| Compound | Symmetry | System | Functional | Remark | Result |
|---|---|---|---|---|---|
| ReMo₃S₈ | P-6m2 | uniaxially strained by +1% along [11-20] | GFN1-xTB (tight binding) | - | density of states within about 0.4 eV of the Fermi level 0.201 states/eV per atom; energy relative to the unstrained cell 0.587 meV/atom; uniaxial stress, positive in tension 1.067 GPa |
| copper(II) gallate | Fd-3m | in the MnGa₂O₄ lattice | revPBE | doubtful | density of states within about 0.4 eV of the Fermi level 0.488 states/eV per atom |
| GaB₅N₃P₃ | Amm2 | - | r²SCAN+rVV10 | - | density of states within about 0.4 eV of the Fermi level 0.013 states/eV per atom |
| SnSi2 | P3m1 | - | PBEsol+SOC | - | density of states within about 0.4 eV of the Fermi level 0.098 states/eV per atom |
| ordered Ta₀.₅Nb₀.₅C | P3m1 | - | DFT (PBE) | - | density of states within about 0.4 eV of the Fermi level 0.336 states/eV per atom |
| Ru₂Ta₄C₃N₃ | P-62m | - | DFT (PBEsol) | doubtful | density of states within about 0.4 eV of the Fermi level 0.548 states/eV per atom |
| W₃Ti₃C₅ | Cm | (001) plane strained biaxially by +1.6% | WC | - | density of states within about 0.4 eV of the Fermi level 0.367 states/eV per atom |
| Sb₁₀Te₃ | R-3m | ε_biax = +3% in the (0001) plane, all other strains zero | DFT (PBE) | - | density of states within about 0.4 eV of the Fermi level 0.185 states/eV per atom |
| Al₂RuB₆ | R-3m | ordered R-3m structure with 58% unlike-atom pairs | r2SCAN meta-GGA | - | density of states within about 0.4 eV of the Fermi level 0.274 states/eV per atom; energy relative to the R-3m order with 67% unlike pairs 11.96 meV/atom |
| SnZr2WS8 | P3m1 | - | r2SCAN meta-GGA | - | density of states within about 0.4 eV of the Fermi level 0.176 states/eV per atom |
| VTi₃O₈ | P-4m2 | +3% axial strain along [001] at fixed cross-section | DFT-LDA | doubtful: the average over energy may be far from the value at the Fermi level itself, and can even change the other way | density of states within about 0.4 eV of the Fermi level 0.247 states/eV per atom; spin polarisation near the Fermi level 86.56 % |
| BiFe | Cmcm | - | DFT (PBE) | not the ground state | density of states within about 0.4 eV of the Fermi level 1.122 states/eV per atom; largest spin moment on one atom 2.076 μB |
| WAsO₅ | Pnma | in the WPO₅ lattice | DFT (PBE) | doubtful | density of states within about 0.4 eV of the Fermi level 0.301 states/eV per atom |
| ordered SnW₀.₅Mo₀.₅Se₄ | Imm2 | uniaxially strained by +2.4% along [001] | rev-vdW-DF2 | - | density of states within about 0.4 eV of the Fermi level 0.305 states/eV per atom; energy relative to the unstrained cell 3.673 meV/atom; uniaxial stress, positive in tension 2.225 GPa |
| Mo₂WN₃ | C2/m | uniaxially strained by +2.4% along [001] | rev-vdW-DF2 | - | density of states within about 0.4 eV of the Fermi level 0.474 states/eV per atom |
| CrZr₂Ta₃N₆ | P3m1 | in the Ta₃Mo₂CrN₆ lattice | DFT (PBE) | - | density of states within about 0.4 eV of the Fermi level 0.412 states/eV per atom |
| GeCO₄ | P4/nbm | in the SnCO₄ lattice | DFT (PBE) | doubtful | density of states within about 0.4 eV of the Fermi level 0.545 states/eV per atom |
| WTi2ReS8 | P-6m2 | +1.6% biaxial strain in the (0001) plane | r2SCAN meta-GGA | doubtful: the average over energy may be far from the value at the Fermi level itself, and can even change the other way | density of states within about 0.4 eV of the Fermi level 0.310 states/eV per atom; spin polarisation near the Fermi level 33.25 % |
| Ge₂Au₂Te₅ | P3m1 | - | r2SCAN meta-GGA | - | density of states within about 0.4 eV of the Fermi level 0.509 states/eV per atom |
| Ni7Al2Ga2 | P-6m2 | -1% biaxial strain in the (0001) plane | DFT (PBE) | - | density of states within about 0.4 eV of the Fermi level 0.618 states/eV per atom; energy relative to the unstrained cell 3.000 meV/atom; mean in-plane stress, positive in tension -3.790 GPa |
| Ge₈Si₇C | Cm | external pressure of 2 GPa | GFN1-xTB (tight binding) | - | density of states within about 0.4 eV of the Fermi level 0.091 states/eV per atom |
| VLi₈O₆ | R-3 | - | r2SCAN meta-GGA | doubtful | density of states within about 0.4 eV of the Fermi level 0.191 states/eV per atom; spin polarisation near the Fermi level 100 % |
| InB₃N₄ | C2/m | - | TPSS | - | density of states within about 0.4 eV of the Fermi level 0.114 states/eV per atom |
| Al₂Ga₄N₃Sb₃ | Cm | - | PBEsol+D3(BJ) | doubtful | density of states within about 0.4 eV of the Fermi level 0.237 states/eV per atom |